First-principles data

Q: What does r2SCAN on r2SCAN+rVV10 geometries give for a C atom (bonded to H, O and 2 C) of intact adsorbed AlMe2(OiPr) on GaAs(110) (clean surface) (0.74 nm⁻² coverage)?
A: The ground-state QTAIM charge of C is 0.44 e, the final-state partial charge on C from Bader analysis, including the charge of the core hole is -0.62 e and the adsorbate Bader electron gain in the core-hole state (overstates charge transfer) is 0.19.

Q: What does r2SCAN on r2SCAN+rVV10 geometries give for a C atom (in a molecule with no bond to the surface; bonded to 3 H and C; one of 3 alike) of intact adsorbed tBuNHNH2 on OH-terminated α-cristobalite SiO₂(101) bearing 4.9 single Si–OH groups per square nanometer (0.61 nm⁻² coverage)?
A: The ground-state QTAIM charge of C is -0.01 e, the final-state partial charge on C from Bader analysis, including the charge of the core hole is -1.10 e, the adsorbate Bader electron gain in the core-hole state (overstates charge transfer) is 0.05 and the range (max − min) of C 1s shifts over like atoms in the initial-state approximation is 0.34 eV.

Task: estimate the r2SCAN on r2SCAN+rVV10 geometries result for a C atom (in C2H6Al; bonded to 3 H and Al; C-Al 2.00 Å) of the adsorbed product of the step O-H* + AlMe3 → O-AlMe2* + CH4 on (010) β-Ga₂O₃ hydroxylated to 5.8 bridging and 5.8 terminal OH/nm² (0.73 nm⁻² coverage) (remark: the product may have lower forms).
Answer: ground-state QTAIM charge of C -0.59 e, final-state partial charge on C from Bader analysis, including the charge of the core hole -1.31 e and adsorbate Bader electron gain in the core-hole state (overstates charge transfer) 0.11

Q: What does r2SCAN on r2SCAN+rVV10 geometries give for a C atom (bonded to H and 3 F) of intact adsorbed CHF3 on OH-terminated m-ZrO₂(-111) (4.5 bridging OH nm⁻²) (0.75 nm⁻² coverage)?
A: The ground-state QTAIM charge of C is 1.77 e.